First-principles data

Within DFT-PBEsol, MgSn2Zn5Te8 [P3m1] is found to have an electron effective mass of 0.60 m_0.
RbI [P6₃/mmc] (at 1 GPa) was studied in PET-MAD-S 1.6 (machine-learned potential), where its bulk modulus K equals 15 GPa. Measurements on RbI (rocksalt, Fm-3m) at ambient pressure find a bulk modulus of 10.6 GPa (293 K).